Computed values

DD-r2SCAN + one-dimensional multiphonon theory with HSE06 coupling run on AlN, K substitutional on Al (K_Al), total magnetization (μB): 0 for q = +2, 1 for q = +1 (remark: the spin is unsure; may be a broken-symmetry spin state; such values missed their lab check badly, and real capture can be far faster) finished: hole capture cross-section σ_p at 300 K via direct multiphonon emission, defect charge q = +1 before capture = 3.5e-18 cm²
HISS + one-dimensional multiphonon theory with HSE06 coupling run on GaN, vacancy–B complex (V_N–B_Ga), total spin moment of 1 μB in the +2 charge state and 0 μB in the +1 charge state, with a metastable structure in the +1 charge state (remark: one charge is never the lowest (negative U); such values missed their lab check badly, and real capture can be far faster) finished: hole capture cross-section σ_p at 300 K via direct multiphonon emission, defect charge q = +1 before capture = 1.4e-17 cm²
HISS + one-dimensional multiphonon theory with HSE06 coupling run on baddeleyite-type HfO2, vacancy–vacancy complex (V_O–V_O), first O site 4-coordinate by Hf, mean 2.20 Å, second O site 4-coordinate by Hf, mean 2.20 Å, spin-only moments 0 μB (charge 0) and 1 μB (charge -1), charge 0 in a higher-lying local minimum (remark: other routes probably dominate; such values missed their lab check badly, and real capture can be far faster) finished: electron trapping cross-section at 300 K, direct multiphonon mechanism, trap charge 0 before capture = 3e-18 cm²
HISS + one-dimensional multiphonon theory with HSE06 coupling run on diamond cubic Si in Fd-3m, B on Si's site next to Ga on Si's site, net spin 1 μB at charge -1 and 0 μB at charge -2 (remark: the pair isn't bound at some charges; other routes probably dominate; such values missed their lab check badly, and real capture can be far faster) finished: electron trapping cross-section at 300 K, direct multiphonon mechanism, trap charge -1 before capture = 3.5e-19 cm²
HISS + one-dimensional multiphonon theory with HSE06 coupling run on beta-Si3N4, Tc substitutional on Si (Tc_Si), total magnetization (μB): 2 for q = +1, 1 for q = 0 (remark: such values missed their lab check badly, and real capture can be far faster) finished: hole capture cross-section σ_p at 300 K via direct multiphonon emission, defect charge q = 0 before capture = 3.2e-20 cm²
r2SCAN + one-dimensional multiphonon theory with HSE06 coupling run on α-Al2O3, vacancy–N complex (V_O–N_O), total magnetization (μB): 1 for q = 0, 0 for q = -1 (remark: such values missed their lab check badly, and real capture can be far faster) finished: electron trapping cross-section at 300 K, direct multiphonon mechanism, trap charge 0 before capture = 4.9e-18 cm²
DD-r2SCAN + one-dimensional multiphonon theory with HSE06 coupling run on monoclinic ZrO2, Pd substitutional on Zr (Pd_Zr), total spin moment of 1 μB in the -1 charge state and 0 μB in the -2 charge state, with a metastable structure in the -1 charge state (remark: the carrier changes its orbital on the way; the host also self-traps holes; from an extrapolated curve; other routes probably dominate; such values missed their lab check badly, and real capture can be far faster) finished: hole capture cross-section σ_p at 300 K via direct multiphonon emission, defect charge q = -2 before capture = 1.1e-18 cm²
HSE06 + one-dimensional multiphonon theory run on beta-Ga2O3 in C2/m, Li on Ga's site next to a vacancy of O, on the Ga site with 4 O neighbours at a mean 1.84 Å and the O site with 3 Ga neighbours at a mean 1.91 Å, net spin 2 μB at charge +2 and 1 μB at charge +1 (remark: the carrier changes its orbital on the way; the host also self-traps holes; from an extrapolated curve; the repulsion is overstated; such values missed their lab check badly, and real capture can be far faster) finished: hole capture cross-section σ_p at 300 K via direct multiphonon emission, defect charge q = +1 before capture = 7.4e-21 cm², hole capture cross-section σ_p at 150 K via direct multiphonon emission, defect charge q = +1 before capture = 1.4e-22 cm², hole capture cross-section σ_p at 450 K via direct multiphonon emission, defect charge q = +1 before capture = 5e-20 cm², C_p (300 K, direct multiphonon capture, defect charge q = +1 before capture) = 4.5e-14 cm³/s, apparent activation energy E_σ for hole capture at charge +1, from the cross-section near 300 K = 0.13 eV
DD-r2SCAN + one-dimensional multiphonon theory with HSE06 coupling run on ZrHfO4 in #7, H–Ta complex (H_i–Ta_Hf), total spin moment of 1 μB in the -1 charge state and 0 μB in the -2 charge state, with a metastable structure in the -1 charge state (remark: a lower electronic state was found; such values missed their lab check badly, and real capture can be far faster) finished: electron trapping cross-section at 300 K, direct multiphonon mechanism, trap charge -1 before capture = 5.9e-16 cm²
HISS + one-dimensional multiphonon theory with HSE06 coupling run on 3C-SiC, Zn substitutional on Si (Zn_Si), total magnetization (μB): 1 for q = -1, 0 for q = -2 (remark: from an extrapolated curve; other routes probably dominate; such values missed their lab check badly, and real capture can be far faster) finished: hole capture cross-section σ_p at 300 K via direct multiphonon emission, defect charge q = -2 before capture = 1.1e-18 cm²
DD-r2SCAN + one-dimensional multiphonon theory with HSE06 coupling run on rutile TiO2, Fe substitutional on Ti (Fe_Ti), total magnetization (μB): 4 for q = 0, 5 for q = -1 (remark: depends on the cell's size; the host also self-traps holes; from an extrapolated curve; other routes probably dominate; such values missed their lab check badly, and real capture can be far faster) finished: hole capture cross-section σ_p at 300 K via direct multiphonon emission, defect charge q = -1 before capture = 1.9e-17 cm²
HSE06 + one-dimensional multiphonon theory run on bixbyite In2O3 in Ia-3, Sn on In's site next to a vacancy of In, on the In site with 6 O neighbours at a mean 2.18 Å and the In site with 6 O neighbours at a mean 2.19 Å, net spin 2 μB at charge +2 and 1 μB at charge +1 (remark: the carrier changes its orbital on the way; the host also self-traps holes; from an extrapolated curve; the repulsion is overstated; such values missed their lab check badly, and real capture can be far faster) finished: hole capture cross-section σ_p at 300 K via direct multiphonon emission, defect charge q = +1 before capture = 1.1e-20 cm², hole capture cross-section σ_p at 150 K via direct multiphonon emission, defect charge q = +1 before capture = 1.9e-22 cm², hole capture cross-section σ_p at 450 K via direct multiphonon emission, defect charge q = +1 before capture = 7e-20 cm², C_p (300 K, direct multiphonon capture, defect charge q = +1 before capture) = 5.6e-14 cm³/s, apparent activation energy E_σ for hole capture at charge +1, from the cross-section near 300 K = 0.13 eV